Computed values

## tetragonal TaAgAl [P4/nmm]
r2SCAN meta-GGA results
mean density of states in a window of roughly ±0.2 eV centred on EF: 0.437 states/eV per atom
orientationally averaged unscreened plasma frequency: 4.582 eV
Drude plasma frequency for light polarized in the basal plane: 5.435 eV
unscreened plasma frequency along c: 1.974 eV
ρ × λ (directional average): 14.77 10⁻¹⁶ Ω m²
basal-plane ρλ: 10.56 10⁻¹⁶ Ω m²

## orthorhombic Zr₂Ni₂Sn [Cmmm]
HISS results
mean density of states in a window of roughly ±0.2 eV centred on EF: 0.416 states/eV per atom

## orthorhombic Ag₃Sb [Pmmn], +0.75% biaxial strain parallel to (010)
HSE06 hybrid DFT results
mean density of states in a window of roughly ±0.2 eV centred on EF: 0.140 states/eV per atom
E(ε) − E(0): 0.788 meV per atom
average in-plane normal stress (+ tensile, − compressive): 0.753 GPa

## orthorhombic LaNi₄Ge [Cmmm]
SG4 results
mean density of states in a window of roughly ±0.2 eV centred on EF: 0.659 states/eV per atom

## TiIrPtCo [Pmmm]
r2SCAN meta-GGA results
mean density of states in a window of roughly ±0.2 eV centred on EF: 0.514 states/eV per atom
mean Fermi speed: 4.381 10⁵ m/s

## hexagonal CaZnGa [P6₃/mmc]
r2SCAN meta-GGA results
mean density of states in a window of roughly ±0.2 eV centred on EF: 0.409 states/eV per atom
orientationally averaged unscreened plasma frequency: 5.598 eV
Drude plasma frequency for light polarized in the basal plane: 4.551 eV
unscreened plasma frequency along c: 7.251 eV
ρ × λ (directional average): 13.11 10⁻¹⁶ Ω m²
basal-plane ρλ: 18.30 10⁻¹⁶ Ω m²

## RuPtCuAl [F-43m]
N12 results
mean density of states in a window of roughly ±0.2 eV centred on EF: 0.879 states/eV per atom
mean Fermi speed: 3.538 10⁵ m/s
G_VRH: 82.93 GPa
VRH-averaged elastic modulus E: 219.7 GPa
elastic stiffness c11: 278.4 GPa
elastic stiffness c12: 173.3 GPa

## orthorhombic WMoRu₃Ir₃ [Amm2]
HISS results
mean density of states in a window of roughly ±0.2 eV centred on EF: 0.287 states/eV per atom

## cubic NbAl₃ [Pm3̄m]
r2SCAN meta-GGA results
mean density of states in a window of roughly ±0.2 eV centred on EF: 0.501 states/eV per atom
mean Fermi speed: 5.578 10⁵ m/s
orientationally averaged unscreened plasma frequency: 5.727 eV
ρ × λ (directional average): 9.868 10⁻¹⁶ Ω m²

## orthorhombic TiRh₅ [Cmmm]
DFT-LDA results
mean density of states in a window of roughly ±0.2 eV centred on EF: 1.083 states/eV per atom

## Cu4SnSb [R-3m]
DFT (PBEsol) results
remark: doubtful: the cells may differ in a second way, such as a distortion that only some of them made, so their differences needn't come from the stated change
mean density of states in a window of roughly ±0.2 eV centred on EF: 0.354 states/eV per atom
orientationally averaged unscreened plasma frequency: 6.765 eV
ρ × λ (directional average): 10.06 10⁻¹⁶ Ω m²

## hexagonal Zr₂W₃N₅ [P6̄m2], same cell size and shape as Ti₂W₃N₅
DFT (PBEsol) results
mean density of states in a window of roughly ±0.2 eV centred on EF: 0.282 states/eV per atom

## orthorhombic ordered ScSi₀.₅Ge₀.₅ [Amm2], under +3.38% shear between [010] and [001]
DFT (PBEsol) results
mean density of states in a window of roughly ±0.2 eV centred on EF: 0.512 states/eV per atom
mean Fermi speed: 4.363 10⁵ m/s
E(ε) − E(0): 3.929 meV per atom
tangential stress: 2.046 GPa

## hexagonal CaPt₂Zn₃ [P6/mmm]
DFT (PBEsol) results
mean density of states in a window of roughly ±0.2 eV centred on EF: 0.326 states/eV per atom
G_VRH: 48.45 GPa
VRH-averaged elastic modulus E: 127.7 GPa
elastic stiffness c11: 158.2 GPa
elastic stiffness c12: 71.15 GPa
elastic stiffness c13: 95.18 GPa

## TaNb3AsSb3 [Pmm2]
HISS+SOC results
mean density of states in a window of roughly ±0.2 eV centred on EF: 0.161 states/eV per atom

## tetragonal Sr₂Li₃Al₄Si [P4̄m2]
mBEEF results
mean density of states in a window of roughly ±0.2 eV centred on EF: 0.377 states/eV per atom

## tetragonal AuNi₂Zn [I4̄m2]
WC results
mean density of states in a window of roughly ±0.2 eV centred on EF: 1.025 states/eV per atom
mean Fermi speed: 2.453 10⁵ m/s

## CoPdAgIn [Pmmm], +3% shear strain between [001] and [010]
DFT (PBEsol) results
remark: doubtful: it relaxed to a cell whose proportions differ from the given one's by over 8%
mean density of states in a window of roughly ±0.2 eV centred on EF: 0.950 states/eV per atom
mean Fermi speed: 1.975 10⁵ m/s
electron spin polarization in an energy window around EF: -73.48 %
largest local spin magnetic moment μ_spin: 1.208 μB
E(ε) − E(0): 2.390 meV per atom
tangential stress: 1.657 GPa

## tetragonal LaCoP [I4₁md]
r2SCAN meta-GGA results
remark: doubtful: a missing or small moment may come from starting with too little spin, or none
mean density of states in a window of roughly ±0.2 eV centred on EF: 0.989 states/eV per atom

## Rh2CuGe [Fm-3m]
DFT (PBEsol) results
mean density of states in a window of roughly ±0.2 eV centred on EF: 0.390 states/eV per atom
mean Fermi speed: 5.175 10⁵ m/s
orientationally averaged unscreened plasma frequency: 5.242 eV
ρ × λ (directional average): 12.20 10⁻¹⁶ Ω m²

## tetragonal TaMoSi₂As₂ [P4mm]
HSE06 hybrid DFT results
mean density of states in a window of roughly ±0.2 eV centred on EF: 0.242 states/eV per atom

## trigonal Y₃AsTe₂ [P3̄m1], -0.75% biaxial strain parallel to (0001)
r2SCAN meta-GGA results
mean density of states in a window of roughly ±0.2 eV centred on EF: 0.446 states/eV per atom
E(ε) − E(0): 0.956 meV per atom
average in-plane normal stress (+ tensile, − compressive): -0.760 GPa

## trigonal Fe₂Co₃Ge [P3̄m1]
DFT (PBEsol) results
mean density of states in a window of roughly ±0.2 eV centred on EF: 0.863 states/eV per atom
electron spin polarization in an energy window around EF: -57.12 %
largest local spin magnetic moment μ_spin: 2.771 μB

## cubic CoNi₇ [Fm3̄m]
HSE06 hybrid DFT results
remark: doubtful
mean density of states in a window of roughly ±0.2 eV centred on EF: 0.491 states/eV per atom